Task: estimate the PBEsol ΔSCF on r2SCAN+rVV10 geometries result for an O atom (in C4H11O3Ti; bonded to C and Ti, and to Ti of the surface) of the adsorbed product of the step O-Ti(OEt)3* + H2O → O-Ti(OH)(OEt)2* + EtOH (earlier: Ti(OEt)4 monomer binds at O-H and loses OEt as EtOH) on OH-terminated anatase TiO2(001) (4.7 terminal OH nm⁻²) (coverage 0.78 × 10¹⁴ cm⁻²) (remark: its lab check passed, but had no case like this; the real surface's full reconstruction is left out; the product may have lower forms).
Answer: O 1s core ionization energy (relative to the vacuum level of the surface with no adsorbate, calibrated using one experimental peak) 537.05 eV and O 1s BE shift from the substrate signal 1.37 eV

Q: What does PBEsol ΔSCF on r2SCAN+rVV10 geometries give for an O atom (in C8H18HfO2; bonded to C and Hf) of the adsorbed product of the step O-H* + O-Hf(OtBu)3* → (O)2Hf(OtBu)2* + tBuOH (earlier: Hf(OtBu)4 binds at O-H and loses OtBu as tBuOH) on OH-terminated m-HfO2(-111) (terminal OH: 2.3 nm⁻², bridging OH: 2.3 nm⁻²) (coverage 0.76 × 10¹⁴ cm⁻²) (remark: its lab check passed, but had no case like this; the product may have lower forms)?
A: The O 1s core ionization energy (relative to the vacuum level of the surface with no adsorbate, calibrated using one experimental peak) is 536.16 eV and the O 1s BE shift from the substrate signal is 0.81 eV.

Q: What does PBEsol ΔSCF on r2SCAN+rVV10 geometries give for a surface O atom (bonded to 2 Al, and to Al of the adsorbate; level with the adsorbate-free surface's top heavy atom) beside the adsorbed product of the step O-AlMeCl* + O3 → O-AlCl(CH2-OOOH)* (earlier: AlMe2Cl monomer binds at O-H and loses Me as CH4) on hydroxylated α-Al2O3(0001), with 15.3 bridging OH per nm² (coverage 0.73 per nm²) (remark: its lab check passed, but had no case like this; the product may have lower forms)?
A: The O 1s core ionization energy (relative to the vacuum level of the surface with no adsorbate, calibrated using one experimental peak) is 534.10 eV and the O 1s BE shift from the substrate signal is -0.24 eV.

Task: estimate the PBEsol ΔSCF on r2SCAN+rVV10 geometries result for an O atom (in C4H10AlO3; bonded to 2 O) of the adsorbed product of the step O-AlEt2* + O3 → O-AlEt(OOOEt)* (earlier: AlEt3 monomer binds at O-H and loses Et as C2H6) on (101) surface of α-cristobalite SiO2 with a single-silanol density of 4.9 nm⁻² (coverage 0.61 × 10¹⁴ cm⁻²) (remark: its lab check passed, but had no case like this; the product may have lower forms; less sure, as electrons probably drifted into a level that the hole pulls down).
Answer: O 1s core ionization energy (relative to the vacuum level of the surface with no adsorbate, calibrated using one experimental peak) 539.95 eV and O 1s BE shift from the substrate signal 2.01 eV

Q: What does HSE06 ΔSCF on r2SCAN+rVV10 geometries give for an O atom (bonded to C and Si, and to Si of the surface; O-C 1.49 Å, O-Si 1.85 Å, O-surface Si 1.75 Å) of intact adsorbed Si(OEt)4 on bare (0001) face of beta-Si3N4 (coverage 0.67 × 10¹⁴ cm⁻²) (remark: its lab check passed, but had no case like this; the surface is metastable, as it has a lower form; partly dissociated, with a bond stretched by over 18%)?
A: The O 1s core ionization energy (relative to the vacuum level of the surface with no adsorbate, calibrated using one experimental peak) is 539.13 eV.

Q: What does HSE06 ΔSCF on r2SCAN+rVV10 geometries give for a surface O atom (bonded to 2 H and Zn; donating an H bond to O; 0.6 Å above the adsorbate-free surface's top heavy atom) beside reacted trisilylamine (split into H8NSi3 (on O and Zn) and H (on Zn)) on (0001) face of wurtzite-structure ZnO after hydroxylation, carrying 5.6 OH bridges per nm² (coverage 0.92 × 10¹⁴ cm⁻²) (remark: its lab check passed, but had no case like this; the slab has an unscreened polarization field; the slab's own field lowers the top's lines by roughly 0.2 eV against the substrate's; other products may be lower)?
A: The O 1s core ionization energy (relative to the vacuum level of the surface with no adsorbate, calibrated using one experimental peak) is 536.51 eV and the O 1s BE shift from the substrate signal is 3.39 eV.

Task: estimate the r2SCAN ΔSCF on r2SCAN+rVV10 geometries result for an O atom (bonded to C, and to Zr of the surface) of intact adsorbed dicobalt hexacarbonyl tert-butylacetylene on hydroxylated m-ZrO2(-111) slab with 4.5 bridge-bonded OH per nm² of surface (coverage 0.75 × 10¹⁴ cm⁻²) (remark: its lab check passed, but had no case like this; at best metastable, as a reacted form is lower; less sure, as electrons probably drifted into a level that the hole pulls down).
Answer: O 1s core ionization energy (relative to the vacuum level of the surface with no adsorbate, calibrated using one experimental peak) 538.80 eV, O 1s BE shift from the substrate signal 4.14 eV and core-hole screening contribution to the O 1s BE shift relative to the substrate signal 0.78 eV

Task: estimate the r2SCAN ΔSCF on r2SCAN+rVV10 geometries result for a surface O atom (bonded to Ta, and to Zr of the adsorbate; 1.0 Å below the adsorbate-free surface's top heavy atom) beside the adsorbed product of the step O-Zr(C5H5)(NMe2)2* + H2O → O-Zr(C5H5)(NMe2)(OH)* + HNMe2 (earlier: ZrCp(NMe2)3 binds at O-H and loses NMe2 as HNMe2) on amorphous Ta2O5 surface with OH at an areal density of 4.7 nm⁻² (coverage 0.79 × 10¹⁴ cm⁻²) (remark: its lab check passed, but had no case like this; one small patch, and a learned potential made the glass; the surface is metastable, as it has a lower form; the product may have lower forms).
Answer: O 1s core ionization energy (relative to the vacuum level of the surface with no adsorbate, calibrated using one experimental peak) 534.64 eV, O 1s BE shift from the substrate signal -0.59 eV, O 1s initial-state shift vs. the substrate line -0.58 eV and core-hole screening contribution to the O 1s BE shift relative to the substrate signal -0.01 eV

Task: estimate the PBEsol ΔSCF on r2SCAN+rVV10 geometries result for a surface O atom (bonded to H and 2 Ga; level with the adsorbate-free surface's top heavy atom) beside reacted HF (split into F (on Ga) and H (on O)) on bare (010) face of beta-Ga2O3 (coverage 0.73 × 10¹⁴ cm⁻²) (remark: its lab check passed, but had no case like this; the surface is metastable, as it has a lower form; other products may be lower).
Answer: O 1s core ionization energy (relative to the vacuum level of the surface with no adsorbate, calibrated using one experimental peak) 538.62 eV and O 1s BE shift from the substrate signal 2.19 eV

Task: estimate the r2SCAN ΔSCF on r2SCAN+rVV10 geometries result for an O atom (bonded to 3 Ta of the surface) of reacted CO2 (split into CO (on Ta) and O (on Ta)) on bare Ta(110) surface (coverage 0.81 × 10¹⁴ cm⁻²) (remark: other products may be lower).
Answer: E_B(O 1s) (E_F = 0, calibrated to one experimental line) 530.40 eV

Task: estimate the PBEsol ΔSCF on r2SCAN+rVV10 geometries result for an O atom (in OH; bonded to H, and to 2 Pt of the surface) of the adsorbed product of the step H2O → OH* + H* (H2O dissociates at a bond to H) on bare Pt(111) surface (coverage 0.94 × 10¹⁴ cm⁻²) (remark: the program warned about the relaxation's electronic state; the product may have lower forms).
Answer: E_B(O 1s) (E_F = 0, calibrated to one experimental line) 530.56 eV

Task: estimate the PBEsol ΔSCF on r2SCAN+rVV10 geometries result for a surface O atom (bonded to 2 Mg, and to Ti of the adsorbate; 0.7 Å above the adsorbate-free surface's top heavy atom) beside the adsorbed product of the step TiCl4 → TiCl3* + Cl* on bare MgO(100) (coverage 0.71 per nm²) (remark: its lab check passed, but had no case like this; the product may have lower forms).
Answer: O 1s core ionization energy (relative to the vacuum level of the surface with no adsorbate, calibrated using one experimental peak) 534.38 eV and O 1s BE shift from the substrate signal 0.34 eV

Task: estimate the RPBE ΔSCF on r2SCAN+rVV10 geometries result for an O atom (bonded to H and C; donating an H bond to O) of intact adsorbed hexafluoroacetylacetone (enol) on bare Pd(111) surface (coverage 0.95 × 10¹⁴ cm⁻²) (remark: its lab check passed, but had no case like this).
Answer: E_B(O 1s) (E_F = 0, calibrated to one experimental line) 532.14 eV

Q: What does HSE06 ΔSCF on r2SCAN+rVV10 geometries give for a surface O atom (bonded to H and Sn, and to Ga of the adsorbate; 0.1 Å above the adsorbate-free surface's top heavy atom; one of 2 alike) beside the adsorbed product of the step O-H* + O-GaEt2* → (O)2GaEt* + C2H6 (earlier: GaEt3 binds at O-H and loses Et as C2H6) on hydroxylated rutile SnO2(110), with 4.7 terminal OH and 4.7 bridging OH per nm² (coverage 0.78 per nm²) (remark: its lab check passed, but had no case like this; the product may have lower forms)?
A: The O 1s core ionization energy (relative to the vacuum level of the surface with no adsorbate, calibrated using one experimental peak) is 537.38 eV and the O 1s BE shift from the substrate signal is 1.35 eV.

Q: What does r2SCAN ΔSCF on r2SCAN+rVV10 geometries give for an O atom (bonded to S) of intact adsorbed SO2 on Ru(0001)-(1×1)-H with H in all fcc hollows (coverage 0.99 × 10¹⁴ cm⁻²) (remark: a bond of the surface opens)?
A: The E_B(O 1s) (E_F = 0, calibrated to one experimental line) is 530.02 eV.